Calculated properties

Q: What does ωB97M-V/SMD//B3LYP-D4 give for the Si(NHSiH3)F2-NHSiH3 + NH4⁺/HF2⁻ reaction in water (Si–N cleavage, silicon nitride cluster model) (reactants plus 3 explicit H2O, preformed etchant complex conc. 1 M, associative mechanism) (remark: this method missed its lab check; ωB97M-V's Si-N barriers are far below those from measured etch rates)?
A: The Gibbs free energy barrier at 25 °C (largest rise from the reactants or any preceding minimum) is 34.9 kJ/mol and the decadic logarithm of the Eyring–Polanyi rate per bond in s⁻¹ at 25 °C with the pre-formed etchant complex at 1 mol dm⁻³ is 6.7.

Task: estimate the HSE06 at r2SCAN's lattice result for interstitial H in α-quartz GeO2 [P3121] (charge +1, C1 symmetry, local vibrational mode: the 2nd highest of 3, a bend or wag of H across its bond to O).
Answer: ν_harm 1269 cm-1